compound, symmetry, case, method, surface energy γ [J/m2]
(10-11) FeRh4Si2 surface, R-3m, thickness t = 6.9 Å, r²SCAN, 2.1